DFT results

When HfZr2S2Se4 [P3m1] is calculated with r2SCAN+D3(BJ), the E_f is -1.67 eV per atom. We ran LDA on Bi2SbGaS6 [R3m] (remark: doubtful: it includes the strain energy of another functional's geometry) and found that its E_f is -0.40 eV per atom. When Rh4Zn3Sb [I4/mmm] is calculated with PET-MAD-S 1.6 (machine-learned potential), the E_f is -0.50 eV per atom. When AlInGa2PSb3 [P1] (P1-type order, 50% pairs of dissimilar atoms) is calculated with PET-MAD-S 1.6 (machine-learned potential), the E_f is -0.24 eV per atom. We ran vdW-DF-C09 on CaHgGe [P63/mmc] (remark: doubtful: it includes the strain energy of another functional's geometry) and found that its E_f is -0.65 eV per atom. We ran LDA on ZrIrCo4 [F-43m] and found that its E_f is -0.28 eV per atom. We ran SevenNet-0 (machine-learned potential) on LaCu2BiO2Te2 [Cmm2] and found that its E_f is -1.26 eV per atom. When LuAg5 [C2/m] is calculated with TM (remark: doubtful: it includes the strain energy of another functional's geometry), the E_f is -0.09 eV per atom. We ran PBEsol on SrZrF6 [R-3] and found that its E_f is -3.86 eV per atom. We ran RPA@r2SCAN on Zn3GeO [Pm-3m] and found that its E_f is -0.19 eV per atom. We ran PBEsol on Ca2HfSc3Ir4 [C222] and found that its E_f is -0.66 eV per atom. When SnHg4SeTe4 [I4/mmm] is calculated with PBEsol, the E_f is -0.14 eV per atom. We ran r2SCAN on CaInZnSi2 [I-4m2] and found that its E_f is -0.12 eV per atom. When Sr3Al [P4/mmm] is calculated with HSE06, the E_f is -0.05 eV per atom. When BeAg2GeTe3S [P1] is calculated with r2SCAN, the E_f is -0.26 eV per atom. We ran PET-OMat-S (machine-learned potential) on Co3Ru7 [C2/m] and found that its E_f is 0.16 eV per atom. We ran PET-OMat-S (machine-learned potential) on CoAu5 [Cmmm] (remark: not the ground state) and found that its E_f is 0.12 eV per atom. We ran LDA on MgCd2ZnSe4 [P-42m] and found that its E_f is -0.74 eV per atom. We ran PET-OMat-S (machine-learned potential) on InAlN2 [P3m1] and found that its E_f is -0.59 eV per atom. When TiRuRhAl [F-43m] is calculated with r2SCAN, the E_f is -1.06 eV per atom. We ran r2SCAN on LaNiO6I [P312] and found that its E_f is -1.63 eV per atom. We ran PBEsol on NaAuO2 [Cmcm] (remark: doubtful) and found that its E_f is -0.70 eV per atom. We ran r2SCAN on ScNi2TaO6 [R3] and found that its E_f is -2.52 eV per atom. We ran SevenNet-0 (machine-learned potential) on ZrTaCoNi3 [Cm] (Cm-type order, 33% pairs of dissimilar atoms) and found that its E_f is -0.31 eV per atom.